Calculated properties

Calculations on Li2GeZrSe4 (P2/m) with HSE06 yield an E_f of -1.1 eV atom⁻¹.
Calculations on Pb₆Se₂SBr₆ (#12) with LDA (remark: doubtful: it includes the strain energy of another functional's geometry) yield an E_f of -0.9 eV atom⁻¹.
Calculations on HfZrCoAs (#11) with mBEEF (remark: doubtful: it includes the strain energy of another functional's geometry) yield an E_f of -0.8 eV atom⁻¹.
Calculations on AgSn (#87) with r2SCAN+D3(BJ)-ATM yield an E_f of 0.1 eV atom⁻¹.
With PET-OMat-S (machine-learned potential), we obtain for Ag2Ga2SSe3 (C2) an E_f of -0.5 eV atom⁻¹.
With LDA, we obtain for CsKMg2SbAs (Imm2) (remark: doubtful: it includes the strain energy of another functional's geometry) an E_f of -0.7 eV atom⁻¹.
Calculations on Cd2Pb2P3Sb (C2) with HSE06 (remark: doubtful: it includes the strain energy of another functional's geometry) yield an E_f of 0.1 eV atom⁻¹.
With r2SCAN-L, we obtain for TiTcCoSn (F-43m) (remark: doubtful: it includes the strain energy of another functional's geometry) an E_f of -0.3 eV atom⁻¹.